First-principles data

Within r2SCAN+SOC, Hf substituting for In (site 2 of 3) in Pt3In2 (space group P63/mmc) (1 in 16) is found to have a DOS within ~0.4 eV of E_F of 0.257 states/eV per atom.
LaSrAs₂O₈ (space group #82) was studied in OFR2, where its DOS within ~0.4 eV of E_F equals 0.771 states/eV per atom.
Within HSE06, ZnFe₂MnN (space group #123) is found to have a DOS within ~0.4 eV of E_F of 0.265 states/eV per atom, a spin polarisation in the vicinity of the Fermi level of -48.74 % and a maximum atom-resolved spin moment of 3.516 μ_B.
A neutral vacancy on the zinc sublattice (site 2 of 2) in GaZn₃Ag₁₂ (space group #123) (supercell of 32 atoms) was studied in HSE06, where its DOS within ~0.4 eV of E_F equals 0.230 states/eV per atom.
Within WC, Zr3TiMoC5 (space group Cm) is found to have a DOS within ~0.4 eV of E_F of 0.262 states/eV per atom.
Within PBEsol, As substituting for Ge in Mn2Ge (space group P63/mmc) (8.33% As) is found to have a DOS within ~0.4 eV of E_F of 0.964 states/eV per atom, a spin polarisation in the vicinity of the Fermi level of -12.16 %, a total magnetic moment per cell of 47.33 μ_B and a maximum atom-resolved spin moment of 2.117 μ_B.
A neutral N interstitial in Ba8Sb5Te (space group I-4) (28-atom cell) was studied in HSEsol, where its DOS within ~0.4 eV of E_F equals 0.552 states/eV per atom.
Zn₃MgCa₂Sr₂ (space group #69) was studied in PBEsol, where its DOS within ~0.4 eV of E_F equals 0.762 states/eV per atom and its mixing enthalpy with respect to I4/mmm Sr₄MgZn₃ and I4/mmm Ca₄MgZn₃ equals 10.81 meV per atom.
Within r2SCAN+D3(BJ), a neutral Ti-on-Pt antisite (site 1 of 2) in TiSnPt2Se8 (space group P3m1) (36-atom cell) is found to have a DOS within ~0.4 eV of E_F of 0.237 states/eV per atom.
A neutral In-on-Sn antisite in Rh6In3B2Sn2 (space group P-62m) (26-atom cell) was studied in r2SCAN, where its DOS within ~0.4 eV of E_F equals 0.358 states/eV per atom.
Within r2SCAN+SOC, a neutral Al interstitial in CaPd4Al6 (space group P-6m2) (33-atom cell) is found to have a DOS within ~0.4 eV of E_F of 0.302 states/eV per atom.
Within MS-B86bl, GaAl₅Pt₈Ca₄Si₂ (space group #5) (close dopant pair) is found to have a DOS within ~0.4 eV of E_F of 0.451 states/eV per atom.